{"compound": "CuAuMg6Zn4", "space_group": "Imm2", "method": "DFT (PBEsol)", "remark": "doubtful: the cell and its end members may not have kept one structure", "E_mix (ref. AuMg3Zn2 and CuMg3Zn2, both Amm2) [meV atom⁻¹]": 7.245}